DFT results

According to r2SCAN, the zinc tin telluride Zn2SnTe4 in #121 has an E_form of -0.39 eV/atom. At the LDA level, the Pt-Li compound PtLi7 in #225 (+3% (001) biaxial strain, out-of-plane dimension fixed) shows a ΔE vs. the undeformed cell of 5.271 meV per atom and an average in-plane stress (tensile positive) of 1.803 GPa. At the PET-OMat-S (machine-learned potential) level, the potassium scandium telluride KScTe2 in #166 shows an E_form of -1.26 eV/atom. At the PET-OMat-S (machine-learned potential) level, the Hf-V-Ni compound Hf2VNi3 in #166 (remark: without LO-TO splitting) shows a highest Γ-point phonon frequency of 319 cm-1.